Simulation summary

La3RhO6 [#148] by TASK -> calculated energy difference ΔEg between the smallest direct and fundamental band gaps in TASK 0.02 eV
AgSn2Te3 [P-3m1] by r2SCAN+rVV10 -> V/N 28.6 Å^3/atom
NaGaSiO4 [Pna21] by r²SCAN -> G-modulus 30 GPa, Young's modulus (Y) 74 GPa
Dy4CrGa12 [Im-3m] by r²SCAN (remark: 4f moments left out; the magnetic order is undecided) -> total magnetic moment per atom 0.18 μB per atom
NaGdO2 [#141] by r²SCAN -> total magnetic moment per atom 0.00 μB per atom
Zn5Te4S [#44] by HSE06 -> calculated Eg^dir 2.00 eV, calculated electronic band gap Eg with SOC included 1.80 eV
VMoC [#156], Se_{i} by r²SCAN -> change in cell volume induced by one extra selenium atom 17.1 Å3, difference in total cell magnetic moment (with minus without one interstitial Se atom) 0.00 μB
La2TiO5 [#62] by the study of doping limits (r2SCAN, against HSE06's band edges) -> E_CBM − E_pin for n-type doping 0.25 eV, p-type Fermi level limit above Ev 1.72 eV
TaMoO5 [#15] by r²SCAN -> maximum local moment m_max 0.48 μB, μ_0M_s 0.00 T, FM stabilisation energy against the most favourable competing order -5 meV per magnetic atom
BaNi3V2O8(OH)2 [R-3m] by r2SCAN+U -> maximum local moment m_max 1.67 μB, μ_0M_s 0.00 T, FM stabilisation energy against the most favourable competing order -1 meV per magnetic atom
Ga4SnO8 [#12], Ga_{i} by r2SCAN, against HSE06's band edges -> depth of the deepest CTL from the closest band edge 2.01 eV
Ti3SnO8 [#3] by a fit to the RPA's screening (on r2SCAN's bands) -> inverse range of the dielectric screening 1.45 Å⁻¹
α-Y2TiO5 by r2SCAN+rVV10 -> calculated band gap 3.87 eV
Cu2CdSnTe3S [#8], V_{Cu}^0, Cu-rich by r²SCAN -> formation enthalpy 0.25 eV
SrSnTeO6 [#149] by derived from HSE06, and from the study of doping limits (r2SCAN, against HSE06's band edges) -> doping-limit window width 2.60 eV
V5GeSi2 [#69], (133) face by r²SCAN -> γ_surf 2.43 J/m²